When the (110) surface of Li2CaI4 (C2/m) (8.6 Å film) is calculated with SevenNet-0 (machine-learned potential), the surface energy γ is 0.1 J m⁻². When the (110) surface of Cr3CAs (Cmcm) (11.2 Å film) is calculated with r2SCAN meta-GGA (remark: not the ground state; doubtful), the surface energy γ is 1.4 J m⁻². We ran r2SCAN-L on a (0001)-oriented surface of SnNi2Se3 (#164) (15.2 Å thick film) (remark: doubtful: it includes the strain energy of another functional's geometry) and found that its surface energy γ is 0.2 J m⁻². We ran HSE06 hybrid DFT on a (11-20)-oriented surface of LaYBi2 (#166) (9.1 Å thick film) (remark: doubtful: it includes the strain energy of another functional's geometry) and found that its surface energy γ is 0.9 J m⁻². We ran HSE06 hybrid DFT on a (11-20)-oriented surface of ZnInAsTe (#160) (4.3 Å thick film) and found that its surface energy γ is 0.3 J m⁻². When a (110)-oriented surface of Pt4PdZn5 (#123) (4.0 Å thick film) is calculated with r2SCAN+SOC (remark: doubtful: it includes the strain energy of another functional's geometry), the surface energy γ is 1.7 J m⁻². We ran DFT (PBEsol) on the (11-20) surface of Ti4C2PSe (P-6m2) (8.0 Å film) and found that its surface energy γ is 2.3 J m⁻². We ran DFT-LDA on a (001)-oriented surface of MgHgO2 (#15) (5.3 Å thick film) (remark: doubtful: it includes the strain energy of another functional's geometry) and found that its surface energy γ is 0.5 J m⁻². When a (100)-oriented surface of AISe (AgInSe2) (#33) (11.0 Å thick film) is calculated with r2SCAN meta-GGA, the surface energy γ is 0.3 J m⁻². When a (10-10)-oriented surface of Zr3CoNi2Al3 (#189) (5.9 Å thick film) is calculated with DFT (PBEsol), the surface energy γ is 2.3 J m⁻². When the (010) surface of BeHg5Te6 (Cm) (13.5 Å film) is calculated with DFT (PBEsol), the surface energy γ is 0.2 J m⁻². We ran optPBE-vdW on the (100) surface of Au4ZnGe (Fddd) (9.4 Å film) (remark: doubtful: it includes the strain energy of another functional's geometry) and found that its surface energy γ is 0.6 J m⁻². We ran r2SCAN meta-GGA on a (100)-oriented surface of MgMnP (#129) (9.3 Å thick film) and found that its surface energy γ is 1.1 J m⁻². When a (10-10)-oriented surface of ScGaN2 (#166) (3.6 Å thick film) is calculated with GAM (remark: doubtful: it includes the strain energy of another functional's geometry), the surface energy γ is 1.3 J m⁻². We ran DFT (PBEsol) on a (010)-oriented surface of CrPdAs (#62) (5.7 Å thick film) and found that its surface energy γ is 1.4 J m⁻². When the (001) surface of RhSnTe (P21/c) (12.0 Å film) is calculated with HSE06 hybrid DFT (remark: doubtful: it includes the strain energy of another functional's geometry), the surface energy γ is 0.8 J m⁻². When a (311)-oriented surface of Cu3Au-type Pt3Sn (7.2 Å thick film) is calculated with r2SCAN meta-GGA, the surface energy γ is 1.6 J m⁻². We ran r2SCAN meta-GGA on a (010)-oriented surface of Pb2Cd2S3Te (#8) (8.2 Å thick film) (remark: doubtful: the cells may differ in a second way, such as a distortion that only some of them made, so their differences needn't come from the stated change) and found that its surface energy γ is 0.3 J m⁻². We ran WC on a (010)-oriented surface of WMoSiGe3 (#8) (9.8 Å thick film) (remark: doubtful: it includes the strain energy of another functional's geometry) and found that its surface energy γ is 2.4 J m⁻². We ran PET-OMat-S (machine-learned potential) on a (110)-oriented surface of RuIr3 (#123) (5.7 Å thick film) and found that its surface energy γ is 3.0 J m⁻². When a (001)-oriented surface of MgPd2As (#63) (14.4 Å thick film) is calculated with DFT-LDA (remark: doubtful: it includes the strain energy of another functional's geometry), the surface energy γ is 1.7 J m⁻². We ran DFT (PBEsol) on the (100) surface of Fe2Pd3Ni (C2/m) (11.8 Å film) and found that its surface energy γ is 2.1 J m⁻². When a (001)-oriented surface of hafnium monoboride (HfB) (#63) (9.6 Å thick film) is calculated with DFT (PBEsol), the surface energy γ is 3.0 J m⁻². When a (10-10)-oriented surface of Ti3Co2Cu3 (#189) (5.6 Å thick film) is calculated with EAM (force field), the surface energy γ is 1.7 J m⁻².